First-principles data

HSE12s gives the (10-10) MgYAl surface (space group P-62m, No. 189) (19.0 Å thick film) a calculated electronic band gap of 0.0 eV.

r²SCAN gives Pt2Sn (space group I4/mmm, No. 139) a calculated electronic band gap of 0.0 eV.